First-principles data

At the r2SCAN+rVV10 level, the band of the Si-O stretch of OH bonded to Hf and Si (one mode per cell) at the reacting site before the step O-HfCl2(OH)* + H2O → O-HfCl(OH)2* + HCl (earlier: HfCl4 binds at O-H and loses Cl as HCl, then H2O replaces the grafted group's Cl with OH, releasing HCl) on α-cristobalite SiO2(101) slab bearing 4.9 single silanols (≡Si-OH) per square nanometer of surface (1.6 nm² supercell) shows a mean length of the bonds involved in the stretch of 1.676 Å, a longitudinal Cartesian force constant between the bonded atoms of 18.8 eV/Å² and a relative weight of the specified vibration in the band of 71 %.